Simulation summary

Calculations on intermetallic Ag2Au [Cmcm] with r2SCAN yield a D_calc of 13.13 g/cc, a mean nearest-neighbour (NN) spacing of 2.892 angstrom, a length of lattice vector a of 8.686 angstrom, a b of 5.029 angstrom, a lattice constant c of 4.780 angstrom and a mean distance between the gold site and the 12 closest atoms of 2.908 angstrom.
With rMS-RPBEl, we obtain for BaHgS2 (barium mercury sulfide) [R-3m] a ΔHf of -1.21 eV/atom.
With PET-OMAD-S (machine-learned potential), we obtain for Cu3Sn [P63/mmc] (+0.75% shear strain between [1-100] and [11-20]) a strain-induced change in total energy of -0.013 meV atom⁻¹ and a shear component of the stress tensor of 0.041 GPa.
With mBJ, we obtain for ordered Sr0.25Ba0.75S [Cmmm] a hole effective mass (harmonic mean over directions) of 0.756 m0.
Calculations on ordered Sr0.5Ca1.5Zn [P4/mmm] with r2SCAN yield a length of lattice vector a of 3.755 angstrom, a lattice constant c of 13.62 angstrom, a D_calc of 2.927 g/cc and a mean nearest-neighbour (NN) spacing of 3.281 angstrom.
Calculations on LaEuPo2 [P4/mmm] (+1.5% shear strain between [001] and [100]) with HSEsol yield a magnetic moment of 1.76 μB/atom.
With r2SCAN, we obtain for Rb4AuI2Cl [P2/m] a ΔHf of -1.53 eV/atom.
With HSE06, we obtain for full-Heusler MnNi2Al (remark: doubtful) a lowest optical phonon frequency at Γ (imaginary shown as negative) of 224.8 cm-1.
With r2SCAN, we obtain for Li3CrMo2O6 (lithium chromium molybdenum oxide) [C2/m] (remark: not the ground state; doubtful) an average distance from Mo to its 6 nearest neighbors of 2.111 angstrom and an average distance from Cr to its 6 nearest neighbors of 2.006 angstrom.
Calculations on IrPdO2 (iridium palladium oxide) [R-3m] with vdW-DF-cx yield a mean density of states in a window of roughly ±0.2 eV centred on EF of 0.309 states/eV per atom and a mean magnitude of the group velocity on the Fermi surface of 3.008 10⁵ m/s.
Calculations on HfZrPtTe5S [Cm] with HSE06 (remark: doubtful: it includes the strain energy of another functional's geometry) yield a ΔHf of -0.84 eV/atom.
With r2SCAN, we obtain for intermetallic CaSc2Ni3 [P4/mmm] a D_calc of 5.012 g/cc, a mean nearest-neighbour (NN) spacing of 2.718 angstrom, a length of lattice vector a of 3.208 angstrom, a lattice constant c of 9.851 angstrom and an average distance from the Ni site to its first coordination shell of 2.938 angstrom.